Calculated properties

Calculations on the (100) face of tetragonal Mo₇Nb [P4/mmm] with DFT-r2SCAN yield a surface energy per unit area of 2.98 J/m². With r2SCAN+rVV10, we obtain for the (010) surface of GdCd7Zn8AsTe7Se8 [Cm] a surface energy per unit area of 0.53 J/m². Calculations on the (111) face of monoclinic Nb₃₅MgN₁₈ [Cm] with DFT-r2SCAN yield a surface energy per unit area of 2.48 J/m². Calculations on the (001) face of monoclinic Si₉O₂N₆ [P2₁] with DFT-r2SCAN (remark: may be polar) yield a surface energy per unit area of 1.58 J/m².